When SrLa2Te3 (Immm) is calculated with r2SCAN+rVV10, the mean Bader basin volume V_Bader of Sr is 19.9 Å^3, the mean Bader basin volume V_Bader of La is 25.2 Å^3 and the mean Bader basin volume V_Bader of Te is 45.6 Å^3.
We ran DFT (r2SCAN) on AuPd7Te2 (I4/mmm) and found that its number of electrons in occupied 5p states per Te atom is 4.0 and its tellurium 5p band centre (filled states only, Fermi level at zero) is -4.96 eV.
We ran DFT (r2SCAN) on Ga3Cu3Pd (P6_3/m) and found that its plasma frequency is 6.36 eV, its rms electron group velocity at E_F is 9.53 ×10⁵ m/s, its resistivity–mean free path product (ρλ) is 11.9 ×10⁻¹⁶ Ω m², its ω_p,min is 5.67 eV, its largest intraband plasma frequency is 7.54 eV and its best-axis ρλ is 8.75 ×10⁻¹⁶ Ω m².
We ran DFT (r2SCAN) on K3Cm(PO4)2 (P2_1/m) and found that its number of electrons in occupied 3p states per P atom is 1.1, its VBM-referenced center of mass of the occupied P 3p partial DOS is -5.03 eV, its number of electrons in occupied 2p states per O atom is 5.0 and its VBM-referenced center of mass of the occupied O 2p partial DOS is -2.69 eV.